DFT results

crystal & space group & theory & remark & ΔHf [eV per atom] \\
\hline
AuScBr4 & No. 12 & DFT (LDA) & doubtful: it includes the strain energy of another functional's geometry & -1.33 \\